[HISS] Si dangling bond (backed by three N) with added S near the interface of SiO2 on Si3N4, depth in a-Si3N4 = 2.0 Å, relative to interface 1 (remark: one site in one model; a lower structure may be missing; the same calculation in HSE06 missed its lab check): transition level above valence band of amorphous Si3N4 (0/-1) = 1.99 eV